DFT (r2SCAN) gives CsV3O6(SeO3)2 in P63 an E_f of -1.96 eV atom⁻¹.

r2SCAN+rVV10 predicts that TlC₂N₃ in Imm2, no. 44 has an E_f of 0.27 eV atom⁻¹.

r2SCAN+rVV10 gives TlIF₄ in Immm, no. 71 an E_f of -1.65 eV atom⁻¹.

DFT (r2SCAN) gives Cs₃PO₄ in Imm2, no. 44 an E_f of -2.32 eV atom⁻¹. Experimentally, Cs3PO4 (Pnma) has a formation enthalpy of -1909 kJ/mol (298 K).

DFT (r2SCAN) predicts that hexagonal HoGaO₃ in P6₃cm, no. 185 has an E_f of -3.04 eV atom⁻¹.

DFT (PBEsol) predicts that BaPd₂Bi₂ in P4/nmm, no. 129 has an E_f of -0.66 eV atom⁻¹.

DFT (r2SCAN) gives LuAlGeO5 in Pbam an E_f of -2.98 eV atom⁻¹.

DFT (r2SCAN) predicts that Os₂BeB in P-6m2, no. 187 has an E_f of -0.14 eV atom⁻¹.

DFT (r2SCAN) predicts that AuSb₈ in P-3m1, no. 164 has an E_f of 0.03 eV atom⁻¹.

r2SCAN+rVV10 predicts that TlFeS₂ in I-4m2, no. 119 has an E_f of -0.53 eV atom⁻¹.

DFT (r2SCAN) gives Lu₃Al in Pm-3m, no. 221 an E_f of -0.20 eV atom⁻¹.

r2SCAN+rVV10 gives ZrCl₂F in Cmcm, no. 63 an E_f of -2.56 eV atom⁻¹.

DFT (r2SCAN) predicts that TiRuRhIn in P4/mmm has an E_f of -0.66 eV atom⁻¹.

r2SCAN+rVV10 predicts that BaBeCl₄ in C2/m, no. 12 has an E_f of -2.37 eV atom⁻¹.

optB86b-vdW predicts that Y(OH)₂Br in P2₁/m, no. 11 has an E_f of -2.11 eV atom⁻¹.

hybrid DFT (HSE06) predicts that BaHgO2 in P63/mmc has an E_f of -1.64 eV atom⁻¹.

rev-vdW-DF2 gives Hf₂SeBr₅ in Cm, no. 8 an E_f of -1.29 eV atom⁻¹.

DFT (r2SCAN) predicts that RbK(IO3)2 in P21/c has an E_f of -0.95 eV atom⁻¹.

r2SCAN+D4 predicts that 1T-GeS2 in P-3m1 has an E_f of -0.28 eV atom⁻¹. Experimentally, GeS2 (phase not stated) has a formation enthalpy of -125.4 kJ/mol (298 K).

DFT (r2SCAN) predicts that CsNaO₂ in P6₃/mmc, no. 194 has an E_f of -1.11 eV atom⁻¹.

DFT (r2SCAN) gives Ba4MoO4(PO4)2 in P-3m1 an E_f of -2.98 eV atom⁻¹.

DFT (r2SCAN) predicts that Li₂BeSiO₄ in I-42m, no. 121 has an E_f of -2.75 eV atom⁻¹.

DFT (r2SCAN) predicts that Sr2GaNbO6 in I4/m has an E_f of -2.98 eV atom⁻¹.

DFT (r2SCAN) predicts that Pb₄Er₄HgSe₁₁ in C2/m, no. 12 has an E_f of -1.38 eV atom⁻¹.

DFT (r2SCAN) predicts that Nb₃O₇F in Cmmm, no. 65 has an E_f of -2.89 eV atom⁻¹.

rev-vdW-DF2 predicts that Tl₂SnO₂ in R-3m, no. 166 has an E_f of -0.77 eV atom⁻¹.

DFT (r2SCAN) predicts that Mn2Cu4InSn in R-3m has an E_f of -0.03 eV atom⁻¹.

r2SCAN+rVV10 predicts that Th2Te4O11Cl2 in P-1 has an E_f of -2.09 eV atom⁻¹.

hybrid DFT (HSE06) gives Y₂MoO₆ in I4₁/acd, no. 142 an E_f of -3.00 eV atom⁻¹.

DFT (r2SCAN) predicts that NaScSn in P4/nmm, no. 129 has an E_f of -0.39 eV atom⁻¹.

r2SCAN+rVV10 predicts that Sr₂Ca₃In₂N₃ in Cmmm, no. 65 has an E_f of -0.73 eV atom⁻¹.

r2SCAN+rVV10 predicts that Rb₂Se₂ in P-62m, no. 189 has an E_f of -1.10 eV atom⁻¹.